When a 2D slab of Mo3WSe8 is calculated with revPBE, the electron affinity (EA) is 4.94 eV.

We ran PBEsol on CoCu in P-6m2 (uniaxial [11-20] strain of -1%) and found that its magnetic moment per atom is 0.77 μB/atom.

When Pd5NiTe6 in P-3m1 is calculated with PBE, the N(E) within ~0.4 eV of EF is 0.579 states/eV per atom.

We ran LDA on wurtzite CuI (+3% uniaxial deformation along [0001], cell otherwise fixed) and found that its calculated band gap Eg is 1.43 eV. As measured, unstrained CuI (F-43m) has a band gap of 3.0 eV (approximate).